DFT results

Formula & System & Theory & Remark & ΔBE(Hf 4f7/2) vs. the substrate peak [eV] & Initial-state Hf 4f7/2 chemical shift referenced to the substrate signal [eV] & ΔBE_final(Hf 4f7/2) vs. substrate peak [eV] \\
\hline
bare m-HfO2(001) surface & surface Hf atom (bonded to 5 O, and to N of the adsorbate; 0.8 Å below the adsorbate-free surface's top heavy atom) beside intact adsorbed HNMe2, coverage 0.95 × 10¹⁴ cm⁻² & r²SCAN ΔSCF on r²SCAN+rVV10 geometries & its lab check passed, but had no case like this; the surface is metastable, as it has a lower form; less sure for a transition metal in a compound & -0.01 & -0.12 & 0.11 \\